First-principles data

## threefold vacancy in HfO2, 4 nm on 3.85 nm of SiO2
DFT-HSE06 results
binding energy (BE): 0.000 eV